According to transition-state theory on ωB97M-V//r2SCAN+rVV10 with a CCSD(T) cluster correction, the reaction O-H* + SiH3(NEt2) → O-SiH3* + HNEt2 (first ligand exchange) on non-crystalline SiO2 with 4.1 surface OH per nm² (slab model with a 1.45 nm² lateral cell) (remark: r2SCAN+rVV10 missed its lab check on barriers; one patch of a glass that a learned potential made; the products lie above the transition state) has a log10 of the rate coefficient in s⁻¹ for the barrier crossing out of an intermediate at 100 °C of 8.6, a log10 of the rate coefficient in s⁻¹ for the barrier crossing out of an intermediate at 200 °C of 9.3, a log10 of the rate coefficient in s⁻¹ for the barrier crossing out of an intermediate at 300 °C of 9.8 and a log10 of the rate coefficient in s⁻¹ for the barrier crossing out of an intermediate at 400 °C of 10.1. According to transition-state theory on HSE06-D3(BJ)//r2SCAN+rVV10, the reaction SiH2Cl* → SiH* + HCl(g) (elimination from an adsorbed fragment; the group's Cl leaves with one of its own H atoms) at the two atoms of one dimer (Ge-SiH2Cl and Ge-H) on 2×1-reconstructed Si(001), otherwise H-terminated (slab model with a 2.36 nm² lateral cell) (remark: not checked against measurements) has a log k (base 10, s⁻¹) relative to the beginning of the reaction pathway, T = 400 °C of -7.7, a log k (base 10, s⁻¹) relative to the beginning of the reaction pathway, T = 600 °C of -2.7, a log k (base 10, s⁻¹) relative to the beginning of the reaction pathway, T = 800 °C of 0.4 and a log k (base 10, s⁻¹) relative to the beginning of the reaction pathway, T = 1000 °C of 2.5. According to transition-state theory on HSE06-D3(BJ)//r2SCAN+rVV10, the reaction AlCl3(g) → AlCl2* + Cl* (dissociative adsorption) at two bonded surface atoms (bare Si and bare Si) on otherwise hydrogen-terminated Si(110) surface (slab model with a 1.25 nm² lateral cell) (remark: r2SCAN+rVV10 missed its lab check on barriers; a higher saddle may lie on the way; the saddle covers only a later part of the step) has a log k (base 10, s⁻¹) relative to the beginning of the reaction pathway, T = 1000 °C of 12.5. At the transition-state theory on RPBE//r2SCAN+rVV10 level, the reaction H* + H* → H2(g) (recombinative desorption) at neighbouring atoms of two dimers in one row (Ge-H and Ge-H) on otherwise clean germanium(001)-2×1 with one tin atom bonded to the first atom as its dimer partner (slab model with a 2.56 nm² lateral cell) (remark: r2SCAN+rVV10 missed its lab check on barriers) shows a lg(k/s⁻¹) at 300 °C of 2.3, a lg(k/s⁻¹) at 400 °C of 3.9 and a lg(k/s⁻¹) at 500 °C of 5.2. At the transition-state theory on HSE06-D3(BJ)//r2SCAN+rVV10 level, the reaction O-H* + O-Ta(NMe2)4* → (O)2Ta(NMe2)3* + HNMe2 (later ligand exchange; following O-H* + Ta(NMe2)5 → O-Ta(NMe2)4* + HNMe2; the grafted Ta is bonded to two O of the surface) on non-crystalline InGaZnO4 with 6.9 surface OH per nm² (slab model with a 1.16 nm² lateral cell) (remark: r2SCAN+rVV10 missed its lab check on barriers; a higher saddle may lie on the way; one patch of a glass that a learned potential made; the products lie above the transition state) shows a lg(k/s⁻¹) at 100 °C of -1.0, a lg(k/s⁻¹) at 200 °C of 1.7, a lg(k/s⁻¹) at 300 °C of 3.5 and a lg(k/s⁻¹) at 400 °C of 4.8. At the transition-state theory on r2SCAN+rVV10 level, the reaction SiH2Cl2(g) → SiH2Cl* + Cl* (dissociative adsorption; SiH2Cl goes to the Ge atom and Cl to the Si atom) at the two atoms of one dimer (bare Si and bare Ge) on Si0.75Ge0.25(001) 2×1 surface with spectator H adatoms away from the reaction site, its in-plane lattice fixed to that of Si (−1.0% strain) (slab model with a 2.36 nm² lateral cell) (remark: this method missed its lab check on barriers; a barrierless path may exist; one random arrangement of the alloy) shows a log10 of the surface reaction rate constant in s⁻¹, starting from the adsorbed state, at 800 °C of 11.1 and a log10 of the surface reaction rate constant in s⁻¹, starting from the adsorbed state, at 1000 °C of 11.2. At the transition-state theory on HSE06-D3(BJ)//r2SCAN+rVV10 level, the reaction O-H* + Ta(NMe2)5 → O-Ta(NMe2)4* + HNMe2 (first ligand exchange) on amorphous HfO2 with 6.7 OH per nm² (1.19 nm² cell) (remark: r2SCAN+rVV10 missed its lab check on barriers; a barrierless path may exist; a more strongly bound state lies off this path; one patch of a glass that a learned potential made) shows a log10 of the surface reaction rate constant in s⁻¹, starting from the adsorbed state, at 100 °C of 11.4, a log10 of the surface reaction rate constant in s⁻¹, starting from the adsorbed state, at 200 °C of 11.5, a log10 of the surface reaction rate constant in s⁻¹, starting from the adsorbed state, at 300 °C of 11.5 and a log10 of the surface reaction rate constant in s⁻¹, starting from the adsorbed state, at 400 °C of 11.5. According to transition-state theory on r2SCAN+rVV10, the reaction Br* + H* → HBr(g) (recombinative desorption) at two bonded surface atoms (Si-Br and C-H) on otherwise H-covered 4H-SiC(11-20) (slab model with a 1.07 nm² lateral cell) (remark: this method missed its lab check on barriers; the products lie above the transition state; the saddle may be that of another motion) has a lg(k/s⁻¹) at 1100 °C of 1.6, a lg(k/s⁻¹) at 1350 °C of 3.7 and a lg(k/s⁻¹) at 1600 °C of 5.2. According to transition-state theory on r2SCAN+rVV10, the reaction O-H* + Hf(OtBu)4 → O-Hf(OtBu)3* + tBuOH (first ligand exchange) on α-Al2O3(0001), hydroxylated, 15.3 bridging OH groups/nm² (slab model with a 1.37 nm² lateral cell) (remark: this method missed its lab check on barriers; crowded by its periodic images) has a log10 of the surface reaction rate constant in s⁻¹, starting from the adsorbed state, at 100 °C of 8.8, a log10 of the surface reaction rate constant in s⁻¹, starting from the adsorbed state, at 200 °C of 9.6, a log10 of the surface reaction rate constant in s⁻¹, starting from the adsorbed state, at 300 °C of 10.2 and a log10 of the surface reaction rate constant in s⁻¹, starting from the adsorbed state, at 400 °C of 10.6. According to transition-state theory on rev-vdW-DF2//r2SCAN+rVV10, the ligand transfer F* + AlCl3 → Cl* + AlFCl2, which hands Cl to a top Ga atom (originally bonded to 3 F and 2 O) on fluorinated β-Ga2O3(010), with 11.6 F per nm² (1.37 nm² cell) (remark: r2SCAN+rVV10 missed its lab check on barriers; a higher saddle may lie on the way; the products lie above the transition state; the surface is metastable, as it has a lower form) has a log10 of the surface reaction rate constant in s⁻¹ at 150 °C, from the adsorbed state of 3.4, a log10 of the surface reaction rate constant in s⁻¹ at 250 °C, from the adsorbed state of 5.2 and a log10 of the surface reaction rate constant in s⁻¹ at 350 °C, from the adsorbed state of 6.4. At the transition-state theory on HSE06-D3(BJ)//r2SCAN+rVV10 level, the etch step (*N)2(*NH)Ge(NH2) + HF(g) + H2O(g) → (*N)2(*NH)GeF + H2O(g) + NH3(g) (HF replacing NH2, with H2O as the proton's relay; Ge in place of the reacting Si atom) on β-Si3N4(0001) with 6.0 NH2 and 6.0 NH per nm² (1.50 nm² cell) (remark: r2SCAN+rVV10 missed its lab check on barriers) shows a log10 k (k in s⁻¹, reaction from the adsorbed state, 25 °C) of -3.5, a log10 k (k in s⁻¹, reaction from the adsorbed state, 250 °C) of 3.2 and a log10 k (k in s⁻¹, reaction from the adsorbed state, 600 °C) of 6.8. At the transition-state theory on rev-vdW-DF2//r2SCAN+rVV10 level, the reaction RuO4 → RuO3* + O* (dissociative adsorption) on bare Pt(111) (1.07 nm² cell) (remark: r2SCAN+rVV10 missed its lab check on barriers; a structure isn't fully relaxed; its electronic state is in doubt) shows a log10 of the surface reaction rate constant in s⁻¹, starting from the adsorbed state, at 100 °C of 3.8, a log10 of the surface reaction rate constant in s⁻¹, starting from the adsorbed state, at 200 °C of 5.6, a log10 of the surface reaction rate constant in s⁻¹, starting from the adsorbed state, at 300 °C of 6.8 and a log10 of the surface reaction rate constant in s⁻¹, starting from the adsorbed state, at 400 °C of 7.6. According to transition-state theory on RPBE//r2SCAN+rVV10, the reaction BH2* → BH* + H* (decomposition of an adsorbed fragment; the group's H moves to a surface Ge atom that is three or more bonds from its site, and its B atom bonds to a surface Ge atom that is two bonds from its site) at the two atoms of one dimer (Ge-BH2 and Ge-H) on otherwise clean Ge(001)-2×1 with its in-plane lattice constant strained by −1.5% (slab model with a 2.48 nm² lateral cell) (remark: r2SCAN+rVV10 missed its lab check on barriers; a state with two lone dangling bonds may have a lower, spin-polarized form; the surface rearranged as it relaxed) has a lg(k/s⁻¹) at 300 °C of -2.0, a lg(k/s⁻¹) at 400 °C of 0.2 and a lg(k/s⁻¹) at 500 °C of 1.9.